First-principles data

r2SCAN run on Rh-Co-Cu-Al compound RhCo2Cu2Al5 [No. 12] finished: ⟨d_NN⟩ (Rh site, 10-fold coordination) = 2.560 Å
r2SCAN run on RhCuAl4 [C2/m] finished: ⟨d_NN⟩ (Rh site, 10-fold coordination) = 2.665 Å